DFT results

With TPSS, we obtain for RuCu₂Ag in F4̄3m an average volume per atom of 13.9 Å³/atom.

Calculations on Pb3ZrTi2O9 in P4mm with DFT-r2SCAN yield an average volume per atom of 13.5 Å³/atom.

With optB88-vdW, we obtain for HfNbAg in P4/nmm a formation enthalpy of -0.10 eV atom⁻¹.

With rev-vdW-DF2, we obtain for ordered Pd₃In₁.₅Ga₀.₅Hf in Cmmm (remark: doubtful: it includes the strain energy of another functional's geometry) a formation enthalpy of -0.61 eV atom⁻¹.

With optB88-vdW, we obtain for PbGe₂Br₆ in C2/m (remark: doubtful) a hole effective mass (harmonic mean over directions) of 1.051 m_e.

Calculations on InSn2 in Pnnm with PET-MAD-S 1.6 (machine-learned potential) yield a formation enthalpy of 0.19 eV atom⁻¹.

Calculations on TaS₂ in R3̄m (-0.8% isotropic strain within the (0001) plane) with HSE06+D3(BJ) yield a wavenumber of the lowest-lying optical phonon at the Brillouin zone centre (negative if imaginary) of 243.5 cm-1.

Calculations on Sr₂N₂F in C2/c with r2SCAN+D3(BJ)+SOC yield a N(E) within ~0.2 eV of EF of 0.300 states/eV per atom.

Calculations on half-Heusler ZrCoSb with DFT-PBEsol yield an average volume per atom of 18.2 Å³/atom.

Calculations on Cu₂HgIn₂S₅ in Cm with DFT (LDA) (remark: doubtful: it includes the strain energy of another functional's geometry) yield a formation enthalpy of -0.52 eV atom⁻¹.

With DFT-PBEsol, we obtain for LuRu₂B₂ in I4/mmm a bulk modulus B of 63 GPa.

Calculations on ordered Rb₀.₅Na₀.₅HI₂ in I222 with DFT-HSE06 yield a wavenumber of the lowest-lying optical phonon at the Brillouin zone centre (negative if imaginary) of 27.09 cm-1.